Compound & Symmetry & System & Theory & Remark & Result \\
\hline
Bi$_{2}$Ca$_{4}$O$_{9}$ & P$\bar{3}$c1, No. 165 & - & DFT-r2SCAN & - & lattice vibrational free energy at 50 K 58 meV atom⁻¹; lattice vibrational free energy at 100 K 57 meV atom⁻¹; lattice vibrational free energy at 200 K 47 meV atom⁻¹; lattice vibrational free energy at 298 K 29 meV atom⁻¹; lattice vibrational free energy at 600 K -63 meV atom⁻¹; lattice vibrational free energy at 1000 K -242 meV atom⁻¹ \\
Te$_{2}$W & R3m, No. 160 & - & r²SCAN+rVV10 & - & average second-order on-site IFC of W atoms 287 N/m; average second-order on-site IFC of Te atoms 176 N/m \\
Ca3BiSb & Pmmn & holes & r²SCAN + SOC & The undoped crystal's own electrons and holes change the coefficient by 10 μV/K or more up to 10¹⁸ per cm³ at 600 K and up to 10¹⁹ at 900 K, and the second set's often at heavier doping and lower temperature too. Those values hang on the gap, and on giving electrons and holes the same relaxation time. r2SCAN usually makes a gap too narrow. HSE06 gives these bands a gap of 0.82 eV & thermopower S with 1e+18 carriers/cm³ at 600 K 485 μV K⁻¹; thermopower S with 1e+19 carriers/cm³ at 600 K 302 μV K⁻¹; thermopower S with 1e+20 carriers/cm³ at 600 K 135 μV K⁻¹; thermopower S with 1e+21 carriers/cm³ at 600 K 42 μV K⁻¹ \\
C2 Pr1 Rh1 & Amm2 & - & r²SCAN + SOC & The undoped crystal's own electrons and holes change the coefficient by 10 μV/K or more up to 10²¹ per cm³ at 300 K, up to 10²¹ at 600 K and up to 10²¹ at 900 K, and the second set's often at heavier doping and lower temperature too. Those values, of which some even have their sign reversed, hang on the overlap, and on giving electrons and holes the same relaxation time. r2SCAN can close a real gap & thermoelectric power of the undoped crystal at room temperature with density-of-states scattering 2 μV K⁻¹; thermoelectric power of the undoped crystal at 600 K with density-of-states scattering 0 μV K⁻¹; thermoelectric power of the undoped crystal at 900 K with density-of-states scattering -5 μV K⁻¹ \\
LaZn$_{2}$ & Imma, No. 74 & - & DFT-r2SCAN & - & average phonon frequency of the La atoms 85 cm⁻¹; average phonon frequency of the Zn atoms 122 cm⁻¹ \\
CdZn3Te4 & P-43m & electrons & PBEsol on HSE06 bands + SOC & - & total density-of-states effective mass at room temperature 0.12 m0; effective density of states N$_{eff}$ at room temperature 0.10 ×10¹⁹ per cm³; S (model, 1e18 cm⁻³, 300 K) -210 μV K⁻¹; modelled peak thermoelectric power factor at room temperature 8.6 μW/(cm K²); high-frequency dielectric constant 7.30; ε$_{s}$ 10.0 \\
GeSbTe$_{3}$ & R3m, No. 160 & - & PBEsol + SOC & - & ħΩ_p 4.8 eV; r.m.s. band velocity at the Fermi level 0.69 ×10⁶ m/s; N_↑(E$_{F}$) + N_↓(E$_{F}$) 0.53 per eV per atom; electron–phonon coupling constant λ 0.59; λ$_{tr}$ 0.63; energy below which phonons contribute 50% of the transport coupling constant λ$_{tr}$ 8.3 meV \\
O$_{7}$Rb$_{6}$Si$_{2}$ & P2$_{1}$/c, No. 14 & CB electrons & HSE06 + SOC & - & thermopower S with 1e+18 carriers/cm³ at 600 K -475 μV K⁻¹; thermopower S with 1e+19 carriers/cm³ at 600 K -280 μV K⁻¹; thermopower S with 1e+20 carriers/cm³ at 600 K -110 μV K⁻¹ \\